When HfTi2N3 [I4/mmm] is calculated with PET-MAD-S 1.6 (machine-learned potential), the compression modulus is 239 GPa.
We ran EAM (force field) on WMo2(010) [Cmmm] (13.3 Å film) and found that its E_surf is 2.46 J/m2.